Calculations on Ag on Si's site in 3C-SiC (space group F-43m) (3C polytype, charge +1, spin 1, about C3v symmetry, nucleus: Si with 4 C at 1.85 to 1.88 Å, 1.85 Å from the atom with the most spin, mean of 6 alike) with HSE06 (remark: the isotropic part lacks core polarization) yield an isotropic hyperfine constant a(²⁹Si) of 9.22 MHz and a silicon-29 dipolar hyperfine coupling constant (A∥ − A_iso)/2 of -0.35 MHz. Calculations on a regular Ge-Ge bond near the interface of GeO2 on Ge(001) (model 2) (0.0 Å into the Ge from interface 1, total charge 0, reaction: Ge-Ge + H2O → Ge-OH + H-Ge) with r²SCAN + harmonic transition-state theory (remark: one path at one site in one model; the bonds that change differ from those named; only H's modes are counted, with one too many at the saddle; no tunnelling; not checked against measurements) yield a KIE (k_H/k_D) of the forward reaction at 125 °C of 3.0, a KIE (k_H/k_D) of the forward reaction at 400 °C of 1.7, a k_H/k_D for the reverse reaction at 125 °C of 1.3 and a k_H/k_D for the reverse reaction at 400 °C of 1.2. With r²SCAN + transition-state theory, we obtain for V_O defect in amorphous In-Si-Zn oxide, In/Si/Zn = 3/1/2 (averaged over sites) (remark: a learned potential made the glass; not checked against measurements) a log₁₀ Γ_v (Γ_v in s⁻¹), minimum-barrier vacancy hop, charge +2, T = 100 °C of 3.7, a log₁₀ Γ_v (Γ_v in s⁻¹), minimum-barrier vacancy hop, charge +2, T = 250 °C of 6.4 and a log₁₀ Γ_v (Γ_v in s⁻¹), minimum-barrier vacancy hop, charge +2, T = 400 °C of 7.9. With r2SCAN, we obtain for an O atom (bonded to 2 In and 1 Zn; to 2 In and 2 Zn without the defect; 2.52 Å from the defect) at interstitial H (charge -1; as H on metal; nearest metals Zn at 1.8 Å, In at 1.8 Å, In at 2.7 Å, Zn at 3.3 Å and Zn at 3.3 Å) in amorphous indium gallium zinc oxide with an atomic ratio of In:Ga:Zn = 3:2:1 (remark: such values missed their lab check; a learned potential made the glass; usually not the lowest form at this charge; the sign means little, as η is near 1) a ¹⁷O C_Q of 4.48 MHz and an asymmetry η_Q of the quadrupole coupling tensor of 0.97. With r²SCAN+rVV10, we obtain for the band of the O-H stretch of OH bonded to Si (one mode per cell) at the reacting site before the step O-SiMe3* + AlMe2(OiPr) → O-AlMe(OiPr)* + SiMe4 (earlier: SiMe3(NMe2) binds at O-H and loses NMe2 as HNMe2) on α-cristobalite SiO2(101) with 4.9 single silanols per nm² (1.6 nm² cell) (remark: not checked against measurements) an I_IR per cell (E ⊥ surface) of 29 km/mol. With HSE06 (relaxed in HSE06), we obtain for O interstitial in 4:2:3 (In:Ga:Zn) amorphous In-Ga-Zn oxide (averaged over sites) (remark: a learned potential made the glass; not checked against measurements; it may sooner change its charge at some sites; a lower hop is often missed; the sites that gave a value needn't be typical) a lowest single-hop barrier (charge -2, the spare oxide ion moves on) of 0.64 eV. Calculations on the dissociation of adsorbed NH into adsorbed H and N on NH-covered Rh(211) (precoverage 9.4 nm⁻²) (in-plane cell area 1.07 nm²) with harmonic transition-state theory on r²SCAN+rVV10//rev-vdW-DF2 (remark: the same calculation in rev-vdW-DF2 missed its lab check on clean surfaces' barriers; the layer rearranges into a higher form than its reference, and a lower one may exist; the slab's lower magnetic state isn't used) yield a lg(k_rev/s⁻¹) at 300 °C, site-normalised, unit coverages of 8.2. Calculations on interstitial V in amorphous TaC (starting positions at the largest voids, after relaxation, mean over sites) with RPBE on r²SCAN geometries (remark: not checked against measurements; a learned potential made the glass; an estimate, as the glass settled further at some sites; the glass settled further at some sites) yield a solution energy referenced to bulk V of -1.09 eV. Calculations on interstitial Pd in Cu2O (space group Pn-3m) (in the lowest form on its migration path) with DD-r²SCAN (remark: a rival form or path lies close; not checked against measurements) yield a lowest eigenvalue of the elastic dipole tensor in charge state 0 (positive for lattice expansion) of 5.1 eV, an intermediate eigenvalue of the elastic dipole tensor in charge state 0 (positive for lattice expansion) of 6.2 eV and a P_1 in the 0 charge state (elastic dipole principal values ordered P_1 ≥ P_2 ≥ P_3, positive for dilatation of the crystal) of 10.8 eV. Calculations on interstitial C near the SiO₂ interfaces with the +c and −c polar faces of 4H-SiC (interface model 3) (0.6 Å into the amorphous SiO2 from interface 2, the C face, (000-1), of 4H-SiC against SiO2, bonded to 1 C + 1 O at charge +2, bonded to 1 C + 1 H + 2 Si at charge -2) with HSE06 (remark: one site in one model; includes a wider rearrangement of the stack; the defect moves or rebonds away from this site; this method missed its lab check; includes rebonding) yield a fixed-geometry 0 → -1 level above the valence-band edge of 4H-SiC of 3.65 eV, a reorganisation energy released in charge state -1 after vertical charge transition from 0 of 0.87 eV, a fixed-geometry -1 → 0 level above the valence-band edge of 4H-SiC of 1.36 eV, a reorganisation energy released in charge state 0 after vertical charge transition from -1 of 1.42 eV and a mass-weighted displacement ΔQ between charge states 0 and -1 of 13.2 amu^½ Å. With harmonic transition-state theory on rev-vdW-DF2, we obtain for the reaction Co(iPr-dad)2* → Co(CH3CH(CH3)NCHCNCH(CH3)CH3)(iPr-dad)* + H* on Si-terminated CoSi2(111) precovered with 4.0 I per nm² (1.49 nm² cell, iPr-dad: 1,4-diisopropyl-1,4-diazabutadiene) (remark: this method missed its lab check on clean surfaces' barriers; may be too fast, as any rise to the separated fragments isn't counted) a decadic logarithm of the forward rate coefficient in s⁻¹ at 200 °C of 3.8, a decadic logarithm of the forward rate coefficient in s⁻¹ at 300 °C of 5.4, a decadic logarithm of the forward rate coefficient in s⁻¹ at 400 °C of 6.5 and a log10 of the reactive sticking probability at 300 °C, assuming no blocking by the layer of -5.4. Calculations on wurtzite GaN with Ca on 16.7% of the cation sites and Hf on 16.7% of the cation sites ((0001) film at +2% biaxial strain, one quasi-random Ga32Ca8Hf8N48 cell, lowest unconstrained path found for polarization reversal in 48 formula units) with r²SCAN+rVV10 (remark: not checked against measurements) yield a ΔE_sw (switching barrier) of 61.0 meV per formula unit. With r2SCAN, we obtain for an O atom (bonded to 3 Ga; 3.15 Å from the defect) at interstitial H (charge +1; as a hydroxyl; nearest metals Ga at 2.3 Å, Ga at 2.4 Å, Ga at 2.7 Å, Ga at 2.9 Å and Ga at 3.0 Å) in amorphous ternary oxide containing gallium and zinc in a mole ratio of 5 to 1 (remark: not checked against measurements; a learned potential made the glass; without the cell's charged background, about 0.2 eV higher per unit of positive charge; with the core hole its sign may differ) a ΔE_B(O 1s, initial state) with respect to the pristine-film O average of 0.22 eV and an initial-state O 1s core-level binding energy shift relative to the same atom in the defect-free structure of -0.25 eV. Calculations on an H atom (of a hydroxyl; nearest O at 1.008 and 1.69 Å; its O has Ga at 1.92 Å (which has 5 O), Zn at 2.00 Å (4 O), In at 2.35 Å (6 O)) at interstitial H (charge +1; as a hydroxyl; nearest metals Zn at 2.4 Å, Ga at 2.4 Å, Zn at 2.6 Å, In at 2.7 Å and Ga at 2.8 Å) in amorphous indium gallium zinc oxide with an atomic ratio of In:Ga:Zn = 1:1:4 with LAK on r²SCAN geometries (remark: such values missed their lab check, which had only other elements; a learned potential made the glass; includes a lasting rearrangement of the glass) yield a nuclear quadrupole coupling constant C_Q of ²H of 0.176 MHz and an asymmetry η_Q of the quadrupole coupling tensor of 0.10. Calculations on zirconium replacing one ruthenium atom in the topmost atomic plane of the aluminum/ruthenium-terminated (110) surface of RuAl with BEEF-vdW on rescaled rev-vdW-DF2 geometries (remark: the same calculation in rev-vdW-DF2 missed its lab check on pure metals) yield a substitutional formation energy E_form (Zr supplied by solid zirconium, Ru removed to solid ruthenium) of -0.56 eV and an energy change on moving the impurity to this site from an equivalent site 4.2 Å below the surface of -0.91 eV. With DD-PBE0 on HSE06 geometries, we obtain for Hf on Ge's site next to interstitial H in α-quartz GeO2 (space group P3121) (charge 0, spin 1/2, about C1 symmetry) (remark: this charge is never the stable one) a combined contribution of all germanium atoms to the net spin magnetisation of 0.46 electrons, a combined contribution of all hydrogen atoms to the net spin magnetisation of 0.02 electrons, a combined contribution of all hafnium atoms to the net spin magnetisation of 0.06 electrons and a combined contribution of all oxygen atoms to the net spin magnetisation of 0.47 electrons. With RPBE, we obtain for Mn substituting for Cu at the coincidence interface of Al-terminated θ-CuAl2(001) with Ti(0001) (Γ = 1/1.08 atoms/nm², 3:15 interface supercell, twisted by 15°, Ti lattice strained 0.1% and -3.6%) (remark: the same calculation in r2SCAN missed its lab check; an idealized interface, with no sites tried inside the Ti; the partner has distorted; the interface was relaxed in a higher electronic state; the conductor would break within itself first; the fracture surfaces are metastable) a Rice-Wang change in work of separation per solute atom, solute on the CuAl₂ fracture surface (negative if embrittling) of -0.05 eV. Calculations on an interstitial Pb atom in organosilicate glass (SiCOH) with 25% CH₂ bridges (q = +2, E_F = E_g/2 above the VBM, average of the lowest-energy sites of all cells) with HSE06 on r²SCAN geometries (remark: not checked against measurements; the glass is a bond-switching model) yield a solution energy relative to a free lead atom of 0.55 eV. Calculations on the vapor-phase conversion of RhF₆ and AlI₃ into RhF₅I and AlFI₂ by exchange of ligands with PBE0-D3(BJ) on a saddle from the learned potential OrbMol-v2 (remark: not checked against measurements; DFT didn't confirm this saddle) yield a transition-state electronic energy relative to the separated reactants (quartet path, step 2 of 2) of -381.8 kJ/mol. With PBEsol, we obtain for Mg diffusion along the coincidence interface of Ir(111) with Ti-terminated TiN(111) (matched at 16:13 surface cells, rotated by 13.9°, TiN strained by 0.8% and 0.8%) (remark: the same calculation in r2SCAN missed its lab check; an idealized interface; metastable, as the host can rebuild around the defect) a [-101] diffusion activation energy, migration plus any defect formation of 4.15 eV, a [1-21] diffusion activation energy, migration plus any defect formation of 4.15 eV, an activation energy in the easiest direction minus the bulk value of -0.44 eV and an activation energy in the easiest direction minus the bulk value, plus the segregation energy of -0.58 eV. With r²SCAN + transition-state theory with a kT/h prefactor, we obtain for an ordinary near-interface O atom in the HfO₂/Si(001) system (1.2 Å into the amorphous HfO2 from interface 2, the lower (001) face of Si against HfO2, total charge +1, reaction: H in a bond of the channel → H on the interface's O) (remark: one path at one site in one model; not checked against measurements) a log10 k_−1 (k_−1 in s⁻¹, reverse step, ZPE-corrected) at 125 °C of -7.0 and a log10 k_−1 (k_−1 in s⁻¹, reverse step, ZPE-corrected) at 400 °C of 1.4. Calculations on CH₃OH(ads) → CH₂OH(ads) + H(ads) on Ru(0001) at a PF₃ precoverage of 2.9 nm⁻² (in-plane cell area 1.02 nm²) with RPBE//rev-vdW-DF2 (remark: any barrier to entering the layer is left out) yield a transition-state energy relative to the gas-phase reactant of 0.77 eV. Calculations on the reaction Cu* + Cl* + iPrOH(g) → Cu(OiPr)* + HCl(g) at a top Cu atom (originally bonded to 3 Cl) on (110)-oriented CuCl surface (surface area of 1.60 nm² per cell) with HSE06-D3(BJ)//r²SCAN+rVV10 (remark: not checked against measurements; the whole slab distorted, so it may not be the real surface) yield an energy change on ligand uptake of 0.97 eV. Calculations on interstitial O near the SiO₂/Al₀.₂₅Ga₀.₇₅N interfaces on both polar faces (0.4 Å into the amorphous SiO2 from interface 2, the N face, (000-1), of Al0.25Ga0.75N against SiO2, bonded to 1 N + 1 Si at charge +1, bonded to 1 Al + 1 Ga + 1 Si at charge -2) with HSE06 (remark: one site in one model; a metastable level; not converged with the cell's size; this method missed its lab check; includes rebonding) yield a position of the vertical -1 → -2 level above the top of the valence band of Al₀.₂₅Ga₀.₇₅N of 4.47 eV, a reorganisation energy released in charge state -2 after vertical charge transition from -1 of 1.88 eV, a position of the vertical -2 → -1 level above the top of the valence band of Al₀.₂₅Ga₀.₇₅N of 1.21 eV, a reorganisation energy released in charge state -1 after vertical charge transition from -2 of 1.39 eV and a mass-weighted displacement ΔQ between charge states -1 and -2 of 21.4 amu^½ Å. With HSE06 on r²SCAN geometries, we obtain for a Zn atom (bonded to 4 O at 1.88 to 2.02 Å) in amorphous indium gallium zinc oxide with an atomic ratio of In:Ga:Zn = 3:1:1 (quenched sample no. 6, free of defects) (remark: such values missed their lab check; a learned potential made the glass) a ⁶⁷Zn quadrupole coupling constant (C_Q) of 23.1 MHz. Calculations on Pd migration by the vacancy mechanism in VN (space group P-6m2) (on N's site, paired with a vacancy of N) with r2SCAN yield a net atomic charge of Pd from Bader analysis, lowest-energy state of -0.57 e, a magnetic moment of Pd in the lowest-energy state of 0.05 μ_B, a relaxation volume Ω_rel of the lowest-energy state of 12.3 Å^3, a shortest Pd–V interatomic distance in the most stable configuration of 2.24 Å and a shortest Pd–N interatomic distance in the most stable configuration of 2.29 Å. With HSE06 (partly with r²SCAN force constants) + T-matrix, we obtain for Ir on Si's site in diamond cubic Si (space group Fd-3m) (neutral, 1 unpaired electron) (remark: not checked against measurements; leaves out scattering by the defect's spin or reorientation; rough, as its electronic state depends on the k-points) a lowest resonance frequency in phonon scattering from the phase shifts, including broad resonances of 1.7 THz. Calculations on a C atom (bonded to 2 F and C, and to As of the surface) of intact adsorbed hexafluorobutadiene on bare GaAs(110) (coverage 0.74 per nm²) with r²SCAN ΔSCF on r²SCAN+rVV10 geometries (remark: not checked against measurements) yield a C 1s core-electron binding energy shift (ΔCEBE) relative to C bound to 2 F and C in an isolated C₄F₆ molecule of -2.04 eV, a ΔBE_initial-state(C 1s) vs. C bonded to 2 F and C in C₄F₆(g) of 0.13 eV and a final-state contribution to the C 1s core-level shift relative to C bonded to 2 F and C in gas-phase C₄F₆ of -2.17 eV. With binary-encounter-Bethe (BEB) theory on G0W0 levels//ωB97X-D3(BJ), we obtain for gaseous GeEt3Cl (name: chlorotriethylgermane) (remark: not checked against measurements) a total electron-impact ionization cross section at 100 eV of 24.4 Å², a total electron-impact ionization cross section at 200 eV of 18.8 Å², a total electron-impact ionization cross section at 500 eV of 10.8 Å² and a total electron-impact ionization cross section at 1000 eV of 6.47 Å². With RPBE at r²SCAN's lattice, we obtain for a defect pair of Y-site Zr and a native O interstitial in cubic yttrium(III) oxide (space group Ia-3) (charge state -2, C1 symmetry) an oxygen–zirconium bond distance in the defect center of 2.073 Å. Calculations on the step running along the [011] direction on the (100) facet of cobalt metal (Co) (space group Fm-3m) (no reconstruction, monolayer-high, from the (11 -1 1) vicinal surface with 13.5 Å wide terraces) with RPBE on rescaled PBEsol geometries (remark: the same calculation in r2SCAN+rVV10 missed its lab check) yield a formation energy per step-edge period of 188 meV and a step formation energy β per unit length of 74.7 meV/Å. Calculations on an O atom (bonded to 3 Ga; 3.25 Å from the defect) at an O vacancy with one H 2.3 Å away (charge -1; as H on metal; the missing O was bonded to 3 Ga; the metals nearest to the vacant site are Ga at 1.0 Å, Ga at 1.7 Å, Ga at 3.0 Å, Ga at 3.5 Å and Ga at 3.6 Å) in amorphous Ga₂O₃ with r2SCAN (remark: not checked against measurements; a learned potential made the glass; metals trap two of the electrons; includes a lasting rearrangement of the glass; without the cell's charged background, about 0.2 eV higher per unit of positive charge; with the core hole its sign may differ) yield a ΔE_B(O 1s, initial state) with respect to the pristine-film O average of 0.08 eV and an initial-state O 1s core-level binding energy shift relative to the same atom in the defect-free structure of 0.10 eV.